crystal	case	functional	remark	result
a free-standing (10-10) film of 6 cation layers cut from wurtzite (P63mc) AlN	3×2 cell, bare, doped with 1 In for Al per 92 Å² cell, dopants in the second cation layer	r²SCAN+rVV10	not checked against measurements	average effective coordination number (ECN) of indium atoms 3.9; average In bond length 2.109 angstrom; average q_Bader(In) 1.51 e; average change in bond vectors far from the dopants 0.00 angstrom
freestanding Hf0.5Zr0.5O2 membrane with (100) faces and 6 cation layers, derived from the polar oIII polymorph (Pca2_1)	P along the c axis, layer-ordered Hf/Zr with one cation species per plane, (1×2) in-plane cell, bare surfaces, 2 In on Hf sites and 1 O vacancy per 51 Å², dopants at the film centre	r²SCAN+rVV10	not checked against measurements; the doped film is only metastable	average effective coordination number (ECN) of indium atoms 5.55; average In bond length 2.150 angstrom; average q_Bader(In) 1.96 e; shortest In–In distance 3.65 angstrom; smallest separation between indium and a vacant oxygen site 2.16 angstrom; average change in bond vectors far from the dopants 0.13 angstrom